First-principles data

a free-standing (011) film of 5 cation layers cut from polar orthorhombic (Pmn21) HfO2, indexed on a 3.4 × 5.1 × 3.8 Å cell, with 1 × (F⁻ added on the positive face and O replaced by F on the negative face) per 43 Å² cell / PBEsol on r²SCAN+rVV10 geometries (remark: not checked against measurements; it may have no barrier to the lower form; only metastable) / vacuum level of the positively polarized surface relative to the negatively polarized surface: 0.41 eV
NH2(ads) → NH(ads) + H(ads) on Ni-terminated δ-Ni2Si(100) (axes b < a < c) / RPBE//rev-vdW-DF2 / reaction barrier measured from the adsorbed reactant: 1.65 eV